We ran DFT (PBEsol) on Y4CoRhPd (P2/m) and found that its lowest zone-center optical phonon frequency (negative if imaginary) is 53.40 cm-1.
We ran PET-OMAD-S (machine-learned potential) on Pt$_{8}$MoTa (Cmmm) and found that its lowest zone-center optical phonon frequency (negative if imaginary) is 58.28 cm-1.
When AlKO$_{2}$ (Pbca) (+1.6% (001) biaxial strain, out-of-plane dimension fixed) is calculated with DFT (PBEsol), the lowest zone-center optical phonon frequency (negative if imaginary) is -25.88 cm-1, the relative permittivity ε$_{r}$ (electronic contribution, averaged over directions) is 2.747 and the static refractive index n(0) averaged over directions is 1.657. In the lab, unstrained AlKO2 (Pbca) shows a refractive index of 1.603 (at 589 nm).
We ran SevenNet-l3i5 (machine-learned potential) on ordered AuGaTe$_{0.25}$Se$_{1.75}$ (Pm) and found that its lowest zone-center optical phonon frequency (negative if imaginary) is 29.92 cm-1.
When TaNbAsO7F (Amm2) is calculated with SevenNet-l3i5 (machine-learned potential), the lowest zone-center optical phonon frequency (negative if imaginary) is -26.09 cm-1.
When Ga$_{5}$Ir$_{2}$ (C2/c) is calculated with DFT (PBEsol), the lowest zone-center optical phonon frequency (negative if imaginary) is 67.42 cm-1.
We ran SevenNet-l3i5 (machine-learned potential) on KCd2BO3F2 (R32) and found that its lowest zone-center optical phonon frequency (negative if imaginary) is -64.26 cm-1.
When C$_{22}$H$_{18}$Cl$_{2}$N$_{2}$Pd (P$\bar{1}$) is calculated with r²SCAN+D3(BJ), the lowest zone-center optical phonon frequency (negative if imaginary) is 48.79 cm-1.
When C4H6N2Te2Ge (Pmmn) is calculated with rVV10, the lowest zone-center optical phonon frequency (negative if imaginary) is 17.21 cm-1.
When ZnNiY$_{2}$ (P4/mmm) is calculated with HISS, the lowest zone-center optical phonon frequency (negative if imaginary) is 91.58 cm-1.
We ran SevenNet-l3i5+D3(BJ) (machine-learned potential) on AlSc$_{3}$Zn$_{2}$O$_{8}$ (R$\bar{3}$m) and found that its lowest zone-center optical phonon frequency (negative if imaginary) is 114.5 cm-1.
When ZnPt$_{4}$Fe (P4/mmm) is calculated with DFT (PBEsol), the lowest zone-center optical phonon frequency (negative if imaginary) is 59.27 cm-1.